Simulation summary

wurtzite ZnO (space group P63mc), Sn on Zn's site next to interstitial H, charge +1
functional: r2SCAN meta-GGA
remark: such values missed their lab check, which had only other elements
Zn 2p binding-energy shift from the defect-free crystal in the initial-state approximation (average of 2 atoms 2.1 Å from the defect center): 0.79 eV
Zn 2p E_B(defective) − E_B(pristine) in the initial-state picture for an atom 2.2 Å from the defect centre: 0.73 eV
Zn 2p E_B(defective) − E_B(pristine) in the initial-state picture for an atom 3.3 Å from the defect centre: 0.64 eV
Zn 2p binding-energy shift from the defect-free crystal in the initial-state approximation (average of 3 atoms 3.8 Å from the defect center): 0.42 eV

monoclinic indium gallium zinc oxide (space group P2/m, #10), fluorine–hafnium complex (Fᵢ–Hf_In), Ga and Zn ordered in rows, charge 0, on the In site with 6 O at 2.17 to 2.23 Å
functional: r2SCAN meta-GGA
remark: such values missed their lab check, which had only other elements
Zn 2p binding-energy shift from the defect-free crystal in the initial-state approximation (average of 2 atoms 2.5 Å from the defect center): -0.08 eV
In 3d E_B(defective) − E_B(pristine) in the initial-state picture for an atom 2.7 Å from the defect centre: 0.17 eV
Ga 2p E_B(defective) − E_B(pristine) in the initial-state picture for an atom 3.4 Å from the defect centre: 0.00 eV
Ga 2p E_B(defective) − E_B(pristine) in the initial-state picture for an atom 4.7 Å from the defect centre: 0.31 eV
In 3d E_B(defective) − E_B(pristine) in the initial-state picture for an atom 5.0 Å from the defect centre: -0.27 eV